Computed values

compound & symmetry & system & functional & remark & formation enthalpy [eV per atom] & experiment \\
\hline
ordered Cd$_{0.2}$Mg$_{0.8}$Se$_{0.2}$Te$_{0.8}$ & R-3m, no. 166 & - & DFT-PBEsol & - & -0.77 & - \\
Al6PAs5 & Cm & - & PET-MAD-S 1.6 (machine-learned potential) & - & -0.63 & - \\
NbP & P6$_3$/mmc, no. 194 & starting from the NiAs-type structure & DFT (r2SCAN) & doubtful: it includes the strain energy of another functional's geometry & -1.04 & - \\
K$_2$RbBiCl$_6$ & Fm-3m, no. 225 & - & PET-MAD-S 1.6 (machine-learned potential) & - & -1.74 & - \\
Ba$_3$Zr$_2$S$_4$Te$_3$ & I4mm, no. 107 & - & DFT (r2SCAN) & doubtful: it includes the strain energy of another functional's geometry & -1.81 & - \\
C15 Mg$_2$La & - & - & PET-OMAD-S (machine-learned potential) & - & -0.12 & - \\
HfTa$_5$C$_6$ & P-3m1, no. 164 & - & PET-OMAD-S (machine-learned potential) & - & -0.76 & - \\
ordered InTe$_{0.25}$Se$_{0.25}$S$_{0.5}$ & P3m1, no. 156 & P3m1 ordering, 12% unlike pairs & PBE+D3(BJ) & - & -0.45 & - \\
HgCl$_2$ & - & atomically thin sheet & PET-MAD-S 1.6 (machine-learned potential) & - & -0.74 & - \\
Na$_2$NbSbO$_6$ & R-3, no. 148 & R-3 ordering, 100% unlike pairs & WC & doubtful: it includes the strain energy of another functional's geometry & -2.08 & - \\
CaAl$_2$HfO$_6$ & R32, no. 155 & - & r2SCAN+rVV10 & - & -3.41 & - \\
ordered Zn$_{0.25}$Cd$_{0.75}$S & Amm2, no. 38 & ordered, space group Imm2 & DFT-PBE & - & -0.66 & - \\
TiGe & P6$_3$/mmc, no. 194 & starting from the NiAs-type structure & PET-OMAD-S (machine-learned potential) & - & -0.46 & - \\
TaIrCo2 & P4/mmm & - & DFT-PBE & doubtful: it includes the strain energy of another functional's geometry & -0.37 & - \\
PbSiGe$_2$ & P-4m2, no. 115 & - & DFT-PBEsol & - & 0.22 & - \\
Au$_2$Ag & P6$_3$/mmc, no. 194 & - & DFT-PBEsol & - & 0.04 & - \\
Zn$_3$InAlO$_6$ & R3m, no. 160 & - & DFT (LDA) & - & -2.07 & - \\
MnFe2Ge & Fm-3m & - & DFT-PBE & - & -0.12 & - \\
CSi2O6 & C2 & - & DFT-PBE & - & -2.05 & - \\
GeSb2S2Te2 & R3m & - & PET-OMAD-S (machine-learned potential) & doubtful: it includes the strain energy of another functional's geometry & -0.12 & - \\
BaLaBi2Sb2 & Cm & - & DFT-PBE & - & -0.61 & - \\
Li2CO3 & P63/mcm & - & DFT-PBEsol & - & -1.92 & Li2CO3 (C2/c): formation enthalpy -1215.9 kJ/mol (298 K) \\
Ba$_2$TiSnO$_6$ & P4/mmm, no. 123 & - & DFT-PBEsol & - & -2.76 & - \\
PbSn$_4$Se$_5$ & I4/mmm, no. 139 & - & DFT (r2SCAN) & - & -0.46 & - \\
HfSiCN & R3m, no. 160 & - & DFT (LDA) & doubtful: it includes the strain energy of another functional's geometry & -0.67 & - \\
Ni3PdGeSi3 & Pm & - & PET-OMat-S (machine-learned potential) & - & -0.42 & - \\
rock-salt NaCl & Fm-3m & - & PET-MAD-S 1.6 (machine-learned potential) & - & -2.11 & formation enthalpy -411.15 kJ/mol (halite, 298 K) \\
EuZnGa$_3$ & Pm-3m, no. 221 & - & PBE+U & - & -0.29 & - \\
Er$_4$Co$_2$P$_5$ & P-3m1, no. 164 & - & DFT-PBE & - & -1.30 & - \\
MgGeN$_2$ & P3m1, no. 156 & - & MACE-MPA-0+D3(BJ) (machine-learned potential) & - & -0.55 & - \\
YScO$_3$ & P3m1, no. 156 & - & DFT (r2SCAN) & doubtful: it includes the strain energy of another functional's geometry & -3.80 & - \\
Bi2RuFeO6 & R3 & - & AM05 & doubtful: it includes the strain energy of another functional's geometry & -1.02 & - \\